First-principles data

[HSE06] W on Ga's site near the interface of amorphous SiO2 on β-Ga2O3(-201), at a depth of 2.6 Å inside the β-Ga2O3, measured from interface 1 (remark: one site in one model): (+3/+2) charge-state transition level above the valence-band edge of β-Ga2O3 = 1.73 eV, (+2/+1) charge-state transition level above the valence-band edge of β-Ga2O3 = 2.99 eV, (+1/0) charge-state transition level above the valence-band edge of β-Ga2O3 = 3.96 eV
[HISS] complex of one oxygen vacancy and 2 hydrogen atoms near the interface of amorphous Al2O3 with the β-Ga2O3(-201) substrate, at a depth of 3.3 Å inside the β-Ga2O3, measured from interface 1 (remark: one site in one model; the passivant doesn't stay bonded at the defect; includes a wider rearrangement of the stack; its depth differs with its charge; the same calculation in HSE06 missed its lab check): (+4/+2) charge-state transition level above the valence-band edge of β-Ga2O3 = 2.31 eV